tungsten mononitride (C2/m) was studied in DFT (PBE), where its crystallographic density D_x equals 13.78 g/cm3, its mean distance to the closest neighbouring atom equals 2.072 Å, its cell length a equals 4.039 Å, its unit cell dimension b equals 3.938 Å, its c-axis length equals 6.123 Å and its lattice parameter β (conventional cell) equals 101.8 deg. As measured, WN (hexagonal, P-6m2) has a density of 15940 kg/m³.
Within DFT (PBE), SbO2Br (P4/mmm) is found to have a crystallographic density D_x of 4.696 g/cm3, a mean distance to the closest neighbouring atom of 2.141 Å, a cell length a of 3.881 Å and a c-axis length of 5.485 Å.